Computed values

cubic perovskite rubidium magnesium fluoride (Pm-3m, No. 221) by PBEsol's harmonic phonons, and in part a learned potential's expansion of a structure that it relaxed and DFT didn't -> bandgap shift ΔE_g due to zero-point motion -762 meV, band gap renormalization at room temperature relative to the static lattice -1074 meV, temperature derivative of the energy gap around 300 K -1.816 meV/K